Within r2SCAN meta-GGA, Cl trapped at a vacancy of Si in Pd2Si [P-62m] (the lowest of the inequivalent Si sites, Cl next to 9 Pd, including the vacancy's formation, Cl taken from Cl2 gas, removed Si referred to the pure element) (remark: not checked against measurements) is found to have a solution energy (without zero-point energy) of 2.08 eV and a solution energy (with zero-point energy) of 2.10 eV.
Within HSE06 on r²SCAN geometries, an extra Rh atom in amorphous Na2Si2O5 (charge +2, Fermi level at mid-gap, mean over cells' lowest sites) (remark: not checked against measurements; a learned potential made the glass) is found to have a solution energy (against a free Rh atom) of -2.70 eV.
O_i in CMo2 [Pbcn] (minimum-energy configuration, O uptake from O2 gas) was studied in r²SCAN+rVV10 on rescaled r²SCAN geometries (remark: not checked against measurements; the lowest interstitial has a host atom off its site, which may take a high barrier to reach; in the undisturbed crystal it would dissolve less, bind to vacancies more strongly and perhaps move faster), where its solution energy (without zero-point energy) equals -0.55 eV and its solution energy (with zero-point energy from r2SCAN) equals -0.49 eV.
Within r²SCAN on r²SCAN+rVV10 geometries, one HCl molecule in a-GeSe2 (lowest-energy site in one cell, centered 3.3 Å from the nearest atom of the pristine glass, shortest contact H–Se 2.26 Å) (remark: not checked against measurements; a learned potential made the glass) is found to have a solution energy (from the free gas, negative if bound) of -0.22 eV.
Within PBEsol on rescaled r²SCAN geometries, chlorine trapped by the silicon vacancy in RhSi [Pnma] (Cl coordinated by 6 Rh and 2 Si, vacancy formation energy included, Cl from HCl releasing H2, removed Si referenced to elemental Si) (remark: not checked against measurements) is found to have a solution energy (without zero-point energy) of 4.07 eV and a solution energy (with zero-point energy from r2SCAN) of 4.06 eV.
Ni interstitial in a-SiBCN with 8% H (charge state 0, averaged over the lowest-energy site in each cell) was studied in r²SCAN+rVV10 on r²SCAN geometries (remark: not checked against measurements; the glass is a bond-switching model; the guest binds to a flaw of the glass in some cells; the glass settled further in some cells), where its solution energy (against bulk Ni) equals 0.27 eV and its solution energy (against a free Ni atom) equals -4.58 eV.
Within PBEsol on r²SCAN geometries, an added W atom in a-LaAlO3 (charge state 0, averaged over the lowest-energy site in each cell) (remark: not checked against measurements; a learned potential made the glass) is found to have a solution energy (against bulk W) of 4.79 eV and a solution energy (against a free W atom) of -4.36 eV.
Within RPBE on rescaled r²SCAN geometries, nitrogen trapped by the niobium vacancy in Al3Nb [I4/mmm] (N coordination: 5 Al, incl. E_f(V_Nb) vs. elemental Nb, N source: NH3, H2 released) (remark: not checked against measurements) is found to have a solution energy (without zero-point energy) of 3.05 eV and a solution energy (with zero-point energy from r2SCAN) of 2.63 eV.
Within r2SCAN meta-GGA, Mo_Al in AlOs [Pm-3m] (chemical potentials bounded by the elemental phases or spontaneous vacancy formation, competing compounds not considered) (remark: not checked against measurements) is found to have a solution energy (Os-rich, Mo from bulk Mo) of -0.49 eV and a solution energy (Al-rich, Mo from bulk Mo) of 0.39 eV.
Cd on N's site in Nb2N [P-31m] (the lowest of the inequivalent sites, rich limits set by the pure elements or spontaneous vacancies, ignoring other compounds) was studied in r2SCAN meta-GGA (remark: not checked against measurements), where its solution energy (Nb-rich, Cd from bulk Cd) equals 6.27 eV and its solution energy (N-rich, Cd from bulk Cd) equals 9.42 eV.
Within RPBE on rescaled r²SCAN geometries, bromine trapped by the silicon vacancy in SiTi [Pnma] (Br coordinated by 5 Ti and 2 Si, vacancy formation energy included, Br from HBr releasing H2, removed Si referenced to elemental Si) (remark: not checked against measurements) is found to have a solution energy (without zero-point energy) of 3.64 eV and a solution energy (with zero-point energy from r2SCAN) of 3.66 eV.
Bromine trapped by the nitrogen vacancy in HfN [Fm-3m] (Br with 6 Hf and 12 N neighbors, including N vacancy formation, chemical potentials from gaseous Br2 for Br and the pure element for N) was studied in RPBE on rescaled r²SCAN geometries (remark: not checked against measurements), where its solution energy (without zero-point energy) equals 7.18 eV and its solution energy (with zero-point energy from r2SCAN) equals 7.22 eV.